Crystal, Space group, Case, Method, Work function [eV]
cubic LiMgPtSb, F-43m, "(110) facet, film 6.9 angstroms in thickness", PBEsol, 2.72